First-principles data

The C_N–C_N center in h-boron nitride in P63/mmc (at the measured lattice, charge +1, spin 1/2, about C2v symmetry, nucleus: B with 2 N at 1.42 to 1.43 Å and 1 C at 1.52 Å, 1.52 Å from the atom with the most spin, mean of 2 alike) was studied in r2SCAN on HSE06 geometries (remark: in a test radical the isotropic part was over 25% off the all-electron value), where its isotropic ¹¹B hyperfine coupling a equals -9.37 MHz and its axial ¹¹B hyperfine coupling b (A∥ = a + 2b) equals -0.89 MHz.